Formula; Space group; Case; Method; Remark; Result
Na2H6SnS6; -; sheet; PBEsol+D3(BJ); -; theoretical band gap 2.70 eV
CuO2Zn; P4mm; -; LDA; -; "density of states within about 0.2 eV of the Fermi level 0.221 states/eV per atom; mean Fermi velocity 5.388 10⁵ m/s"
CTaV; P3m1; -; PET-OMat-S (machine-learned potential); without LO-TO splitting; highest zone-center phonon 650 cm-1
GaO3Rb3; C2/m; lattice parameters set to K3GaO3 values; HSE06@PBE; -; theoretical smallest direct gap 4.703 eV
Co11SmTi; Imm2; -; PBE; -; formation energy -0.11 eV/atom
CaSnZr2S6; P4/mmm; -; PBE; -; electron effective mass 0.25 m_e
Sn3SSeTe; P3m1; -; LDA; -; formation energy -0.48 eV/atom
BiSbSe2Te; R3m; -; PET-OMat-S+D3(BJ) (machine-learned potential); -; lowest optical phonon at the zone centre (negative if imaginary) 48.19 cm⁻¹